crystal  case  method  remark  result
dissociation of adsorbed CH3CH2CH2C into adsorbed CH3CH2CHC and H on Mo(110)  -  rev-vdW-DF2  -  C-H separation at the saddle point for the dissociating bond 1.58 Å; ν_imag of the transition state (magnitude, slab frozen) 902 cm⁻¹; total net Bader charge of the adsorbed species in the TS geometry -1.06 e; ZPVE correction to the forward barrier height -0.15 eV
amorphous In-Ga-Zn oxide (In:Ga:Zn = 5:1:3)  O atom (bonded to 3 In and 1 Zn at 2.06 to 2.34 Å), defect-free, quenched sample 3  LAK on r²SCAN geometries  such values missed their lab check; a learned potential made the glass  ¹⁷O QCC (C_Q) 3.23 MHz
aniline adsorbed on β-Si3N4(0001) with 6.0 F and 6.0 NH per nm²  adsorbed without dissociation, 0.67/nm²  RPA+rSE@PBEsol//r²SCAN+rVV10  not checked against measurements  energy of adsorption, negative when adsorption is favorable -0.59 eV
amorphous form of Ga2O3  Ga atom (bonded to 5 O; 3.16 Å from the defect) at an O vacancy holding one H (charge -1; as H on metal; the missing O was bonded to 3 Ga; nearest metals Ga at 1.6 Å, Ga at 1.6 Å, Ga at 2.1 Å, Ga at 3.3 Å and Ga at 3.4 Å)  r2SCAN meta-GGA  such values missed their lab check; a learned potential made the glass; metals trap two of the electrons, and in HSE06 such forms are almost never as stable as charge +1  gallium-71 quadrupolar coupling C_Q 20.0 MHz; quadrupolar asymmetry parameter ηQ 0.85
the Σ13 (31-40)[0001] symmetric tilt grain boundary in hcp Os  -  DFT (PBEsol)  the same calculation in r2SCAN missed its lab check  grain-boundary energy, γGB 2.530 J m⁻²
H solute at the Σ9 (221)[1-10] STGB in fcc Cu  interstitial occupancy, solute areal density of 5.21×10¹⁴ cm⁻²  r²SCAN + Landauer transport  this method missed its lab check on pure metals' clean boundaries  solute-induced increase in specific grain boundary resistance 0.134 fΩ m²; specific resistance 0.382 fΩ m²; average reflection probability R 30.3 %; Landauer G/A 0.7935 ×10¹⁵ S/m²
loss of one I atom from adsorbed TiNI3 to the N/Ti-terminated TiN(100) surface, leaving TiNI2* and I*  -  harmonic transition-state theory on optB88-vdW//rev-vdW-DF2  the same calculation in rev-vdW-DF2 missed its lab check on barriers  log10 of the forward rate constant in s⁻¹ at 200 °C 9.3; log10 of the forward rate constant in s⁻¹ at 300 °C 9.8; log10 of the forward rate constant in s⁻¹ at 400 °C 10.2; log10 of the site-normalized backward rate constant in s⁻¹ at unit coverages, 300 °C 10.1
decomposition TiHCl3* → TiCl3* + H* over Al-terminated γ-TiAl(110)  -  harmonic transition-state theory on RPBE//rev-vdW-DF2  may include the slab's own magnetism  log10 of the site-normalized backward rate constant in s⁻¹ at unit coverages, 300 °C 8.0
CH2CN adsorbed on the Co(0001) surface  -  rev-vdW-DF2  -  net charge of the adsorbed species by Bader analysis -0.85 e; ΔΦ upon adsorption (1 adsorbate per 0.85 nm²) -0.36 eV; upper end of the adsorbate's harmonic vibrational spectrum 3076 cm⁻¹
Sn_W in WSi2(112) (tetragonal, Si-terminated, site depth 3.1 Å)  -  RPBE on rescaled rev-vdW-DF2 geometries  the same calculation in rev-vdW-DF2 missed its lab check on pure metals; metastable, as a structure with a displaced host atom lies lower  E_sub (Sn replacing W, solid α-Sn and solid W references) 3.83 eV; segregation energy relative to the equivalent site 5.1 Å below the surface (negative if this site is favored) -0.71 eV
the aqueous cleavage of the Si-O bond of Si(OH)3-OH by HCl  3 further explicit waters, etchant at 1 mol/L, its parts already together, associative path  DLPNO-CCSD(T)/CBS//B3LYP-D4 plus ωB97M-V/SMD solvation  this method missed its lab check  Gibbs free energy barrier at 25 °C (largest rise from the reactants or any preceding minimum) 70.4 kJ/mol; log10 of the Eyring rate constant per bond (s⁻¹) at 25 °C and 1 M preassociated etchant 0.5
glassy phosphosilicate network of composition Si32P4O74 with 0.125 P atoms per Si  one He atom, at the migration bottleneck of one glass model, inside a ring with 12 Si, 1 P and 13 O members, centred 2.22 Å from the nearest atom before gas insertion, tightest contact 2.33 Å from guest He to host O  r²SCAN on r²SCAN+rVV10 geometries  not checked against measurements; the glass is a bond-switching model  permeation barrier (highest point on the lowest-barrier path through the glass, relative to the free gas) 0.25 eV; migration barrier from the lowest-energy site to the highest saddle point on the most favorable path through the glass 0.25 eV